La2Si2O7 in C2/m was studied in r²SCAN, where its Bader volume averaged over La sites equals 19.7 Å^3, its Bader volume averaged over Si sites equals 2.8 Å^3 and its Bader volume averaged over O sites equals 16.7 Å^3.

FeZrSbO6 in P312 was studied in r2SCAN+U, where its Bader volume averaged over Fe sites equals 7.5 Å^3, its Bader volume averaged over Zr sites equals 10.4 Å^3, its Bader volume averaged over Sb sites equals 8.7 Å^3 and its Bader volume averaged over O sites equals 12.9 Å^3.

Mg3Pd7P2 in Cmmm was studied in r²SCAN, where its electronic density of states at the Fermi level N(E_F) equals 0.35 per eV per atom.

Within r²SCAN, LuZn2 in Imma is found to have a ρλ product along the least favorable axis of 17.8 ×10⁻¹⁶ Ω m².

Within r²SCAN, Sc2B3C2 in Cmmm is found to have a ρλ product along the least favorable axis of 15.4 ×10⁻¹⁶ Ω m².

Within r²SCAN, Mn2Co2Ir2GaSi in P-4m2 is found to have a cobalt site moment of 1.35 Bohr magnetons, an iridium site moment of 0.13 Bohr magnetons, a gallium site moment of -0.05 Bohr magnetons and a silicon site moment of -0.04 Bohr magnetons.

Within r²SCAN, the 121Sb Mössbauer spectrum of Ag5Sb in P-62m is found to have a Sb isomer shift relative to InSb of -1.46 mm/s, a quadrupole coupling eQV_zz at the Sb site of 3.36 mm/s, a principal EFG component V_zz at the Sb site of -7.66 ×10²¹ V/m² and an EFG asymmetry (Sb) of 0.00.

Within r²SCAN, Ir2Sn3 in P63/mmc is found to have a volume-normalised absorption cross-section of a small spherical particle in water over 400–700 nm of 15 μm²/μm³ and a volume-normalised absorption cross-section of a small spherical particle in water over 700–1350 nm of 6.0 μm²/μm³.